Simulation summary

- monoclinic ZrO2(-111) bearing 4.5 bridging OH per nm² (hydroxylated), reaction O-H* + Zr(OMe)4 → O-Zr(OMe)3* + MeOH (first ligand exchange), 1.33 nm² cell: rev-vdW-DF2//r2SCAN+rVV10 (remark: r2SCAN+rVV10 missed its lab check on barriers) activation barrier (from the adsorbed state) 0.63 eV, transition-state energy (relative to the separated reactants) -2.95 eV, reverse barrier (from the adsorbed products) 0.09 eV, overall barrier (largest rise from any state to a later one, desorption included) 1.11 eV
- vapor-phase protonolysis of Sb(N(CH3)2)3 with HCOOH, yielding Sb(N(CH3)2)2(HCOO) + HN(CH3)2: collision theory for hard spheres 5 Å across (remark: not checked against measurements; no saddle was found, and the real rate may be far lower) log10 of an upper bound on the rate constant in cm³ molecule⁻¹ s⁻¹ (100 °C, high-pressure limit) -9.5, log10 of an upper bound on the rate constant in cm³ molecule⁻¹ s⁻¹ (200 °C, high-pressure limit) -9.4, log10 of an upper bound on the rate constant in cm³ molecule⁻¹ s⁻¹ (300 °C, high-pressure limit) -9.4, log10 of an upper bound on the rate constant in cm³ molecule⁻¹ s⁻¹ (400 °C, high-pressure limit) -9.3